First-principles data

1. diamond cubic elemental silicon, complex of a Na interstitial and substitutional Au, in its lowest form at each charge: HSE06 (remark: the spin is unsure; a charge isn't stable at this strain) (0/-1) transition level above the valence band maximum under +2% biaxial (001) in-plane strain, for the lowest-energy orientation 0.807 eV